DFT results

crystal; system; theory; remark; vertical level above the valence band of monoclinic HfO₂, charge +1 to 0 [eV]; E_rel (q: +1 → 0, after the vertical transition) [eV]; vertical level above the valence band of monoclinic HfO₂, charge 0 to +1 [eV]; E_rel (q: 0 → +1, after the vertical transition) [eV]; ΔQ between the relaxed geometries of charge states +1 and 0 [amu^½ Å]
O vacancy near the interface of monoclinic-phase HfO₂(001) on an amorphous SiO₂ layer; 0.7 Å into the monoclinic HfO2 from interface 1, at a site bonded to 2 Hf; hybrid DFT (HSE06); "one site in one model; this method missed its lab check"; 5.65; 1.13; 3.28; 1.23; 4.7